First-principles data

crystal & case & theory & remark & result \\
\hline
otherwise bare AlN(10-10) surface & reaction OH* → O* + H* (decomposition of an adsorbed fragment; the group's H moves to a surface N atom that is three or more bonds from its site, and its O atom bonds to a surface Al atom that is two bonds from its site) at two bonded surface atoms (Al-OH and N-H), cell area 1.23 nm² & transition-state theory on HSE06-D3(BJ)//r2SCAN+rVV10 & r2SCAN+rVV10 missed its lab check on barriers & base-10 logarithm of the rate constant in s⁻¹ for crossing the activation barrier at 1100 °C 7.6; base-10 logarithm of the rate constant in s⁻¹ for crossing the activation barrier at 1350 °C 8.3; base-10 logarithm of the rate constant in s⁻¹ for crossing the activation barrier at 1600 °C 8.8 \\
hydroxylated (101) surface of α-cristobalite SiO2, 4.9 OH nm⁻², all single silanols & reaction O-V(NMe2)3* + H2O + H2O → O-V(NMe2)2(OH)* + HNMe2 + H2O (co-reactant's ligand exchange; following O-H* + V(NMe2)4 → O-V(NMe2)3* + HNMe2; the grafted V is bonded to one O of the surface), 1.63 nm² supercell & transition-state theory on rev-vdW-DF2//r2SCAN+rVV10 & r2SCAN+rVV10 missed its lab check on barriers; the products lie above the transition state; the reference surface isn't in its lowest form; the reference surface relaxed to a lower form & lg(k/s⁻¹), adsorbed state → TS, at 100 °C 6.5; lg(k/s⁻¹), adsorbed state → TS, at 200 °C 7.1; lg(k/s⁻¹), adsorbed state → TS, at 300 °C 7.5; lg(k/s⁻¹), adsorbed state → TS, at 400 °C 7.8 \\
β-Si3N4(0001) with respective NH2 and NH surface densities of 6.0 and 6.0 nm⁻² & reaction N-H* + SiMe2Cl2 → N-SiMe2Cl* + HCl (first ligand exchange), cell area 1.50 nm² & transition-state theory on HSE06-D3(BJ)//r2SCAN+rVV10 with a ωB97M-V cluster correction & r2SCAN+rVV10 missed its lab check on barriers & log10(k_f/s⁻¹) at 300 °C starting from the adsorbed pre-reaction complex 5.5; log10(k_f/s⁻¹) at 400 °C starting from the adsorbed pre-reaction complex 6.4 \\
MgF2(110) surface & ligand transfer F* + B(CH3)3 → CH3* + BF(CH3)2, which hands CH3 to a top Mg atom (originally bonded to 5 F), 1.58 nm² supercell & transition-state theory on HSE06-D3(BJ)//r2SCAN+rVV10 & r2SCAN+rVV10 missed its lab check on barriers; a lower path may exist; the products lie above the transition state & log10 of the rate coefficient in s⁻¹ for crossing the activation barrier from the adsorbed state, 150 °C -13.4; log10 of the rate coefficient in s⁻¹ for crossing the activation barrier from the adsorbed state, 250 °C -8.3; log10 of the rate coefficient in s⁻¹ for crossing the activation barrier from the adsorbed state, 350 °C -4.8 \\
hydroxylated monoclinic ZrO2 (001) with a bridging OH density of 7.5 nm⁻² & reaction O-AlMeCl* + H2O → O-AlCl(OH)* + CH4 (co-reactant's ligand exchange; following O-H* + AlMe2Cl → O-AlMeCl* + CH4; the grafted Al is bonded to two O and one OH of the surface), cell area 1.07 nm² & transition-state theory on HSE06-D3(BJ)//r2SCAN+rVV10 & r2SCAN+rVV10 missed its lab check on barriers; a higher saddle may lie on the way; the barrier may be largely the molecule's release from another site & log10(k_f/s⁻¹) at 400 °C starting from the adsorbed pre-reaction complex 4.9 \\
(2×1)-reconstructed Si0.5Ge0.5(100) surface with each dimer atom terminated by one hydrogen atom & etch step (*Ge)(*Si)GeF2 + HF(g) + H2O(g) → (*Ge)GeF3 + *SiH + H2O(g) (HF breaking the Ge-Si back bond, with H2O as the proton's relay; once the site has reacted with 1 HF), at the Ge coordinated before reaction to two F (1.75, 1.77 Å), one Si (2.39 Å) and one Ge (2.43 Å), the 2.39 Å bond breaking, 1.22 nm² cell & transition-state theory on rev-vdW-DF2//r2SCAN+rVV10 & r2SCAN+rVV10 missed its lab check on barriers; a lower path may exist; one random arrangement of the alloy & log₁₀[k(25 °C)/s⁻¹] for reaction from the adsorbed complex -17.1; log₁₀[k(250 °C)/s⁻¹] for reaction from the adsorbed complex -5.0; log₁₀[k(600 °C)/s⁻¹] for reaction from the adsorbed complex 1.5 \\
CaF2(111) surface & ligand transfer F* + Sn(acac)2 → acac* + SnF(acac), which hands acac to a top Ca atom (originally bonded to 7 F), 1.52 nm² supercell & transition-state theory on HSE06-D3(BJ)//r2SCAN+rVV10 & r2SCAN+rVV10 missed its lab check on barriers; a higher saddle may lie on the way; a lower path may exist; the products lie above the transition state & log10 of the rate coefficient in s⁻¹ for crossing the activation barrier from the adsorbed state, 150 °C 3.5; log10 of the rate coefficient in s⁻¹ for crossing the activation barrier from the adsorbed state, 250 °C 5.2; log10 of the rate coefficient in s⁻¹ for crossing the activation barrier from the adsorbed state, 350 °C 6.3 \\
LaF3(0001) surface & ligand transfer F* + AlCl2(CH3) → Cl* + AlFCl(CH3), which hands Cl to a top La atom (originally bonded to 9 F), 1.33 nm² supercell & transition-state theory on ωB97M-V//r2SCAN+rVV10 & r2SCAN+rVV10 missed its lab check on barriers; a higher saddle may lie on the way; a lower path may exist; other bonds change too; the products lie above the transition state & log10 of the rate coefficient in s⁻¹ for crossing the activation barrier from the adsorbed state, 150 °C 2.2; log10 of the rate coefficient in s⁻¹ for crossing the activation barrier from the adsorbed state, 250 °C 4.1; log10 of the rate coefficient in s⁻¹ for crossing the activation barrier from the adsorbed state, 350 °C 5.4 \\